Simulation summary

With PET-MAD-S 1.6 (machine-learned potential), we obtain for PdCuSn intermetallic (space group I4/mmm) a ΔH_f of -0.24 eV per atom.
With HSE06 hybrid DFT, we obtain for the (100) surface plane of Pt8Ni intermetallic (space group I4/mmm) (12.3 Å film) a magnetization M of 0.50 μB/atom.
With PBEsol+DMFT, we obtain for the (11-20) surface plane of Co2AgAl4 intermetallic (space group R3m) (4.2 Å film) a calculated bandgap energy of 0.00 eV.
With rVV10, we obtain for As_{Al} in B20 PdAl (1 in 16) (remark: doubtful: it includes the strain energy of another functional's geometry) a substitution energy E_sub of 1.37 eV.